Task: estimate the DFT (PBEsol) result for InAl<sub>3</sub>NAs<sub>3</sub> (#8) ((001) biaxial strain, ε = +3%).
Answer: unit cell dimension a 8.012 Å, cell length b 7.951 Å, length of lattice vector c 6.476 Å, crystal density 4.393 g/cc, ⟨d<sub>NN</sub>⟩ 2.180 Å and shortest As–neighbor distance in the first coordination shell 2.449 Å

Q: What does MACE-MPA-0 (machine-learned potential) give for SrPbHfZrO6 (R3m)?
A: The atomic volume is 14.8 Å^3/atom.

Q: What does DFT (PBEsol) give for LiCo2Sn (Fm-3m)?
A: The crystal density is 8.068 g/cc, the ⟨d<sub>NN</sub>⟩ is 2.534 Å, the unit cell dimension a is 5.853 Å and the mean Co-site bond distance (CN = 8) is 2.534 Å.

Q: What does r2SCAN meta-GGA give for ZrGeO4 (Cmmm) (remark: doubtful: it includes the strain energy of another functional's geometry)?
A: The formation enthalpy is -2.66 eV/atom.

Task: estimate the SevenNet-0 (machine-learned potential) result for Sr<sub>2</sub>HfZrO<sub>6</sub> (#123).
Answer: atomic volume 14.5 Å^3/atom

Q: What does PET-OMat-S (machine-learned potential) give for NiCuAl<sub>3</sub> (#107)?
A: The formation enthalpy is -0.30 eV/atom.

Q: What does DFT-LDA give for a sheet of InSbSe2Te?
A: The formation enthalpy is -0.23 eV/atom.

Q: What does DFT (PBE) give for calcium difluoride (CaF<sub>2</sub>) (#225) ((111) biaxial strain, ε = +0.5%)?
A: The conduction-band effective mass is 0.56 mₑ.

Task: estimate the DFT (PBEsol) result for KCr<sub>3</sub>O<sub>8</sub> (#12) (uniaxial [001] strain of +2%, laterally clamped) (remark: doubtful: the gap is so narrow that the bands may be inverted).
Answer: conduction-band effective mass 1.07 mₑ

Q: What does DFT (PBE) give for RhRu<sub>2</sub>Al<sub>6</sub> (#12) (15 GPa)?
A: The atomic volume is 15.4 Å^3/atom.

Q: What does LDA (VWN) give for Nb2CAs MAX phase (P63/mmc) (+1.5% biaxial strain in the (0001) plane, other dimensions held)?
A: The mean density of states in a window of roughly ±0.2 eV centred on E<sub>F</sub> is 0.350 states/eV per atom.

Task: estimate the MACE-MPA-0 (machine-learned potential) result for TiSn<sub>2</sub>PtSe<sub>8</sub> (#12).
Answer: formation enthalpy -0.51 eV/atom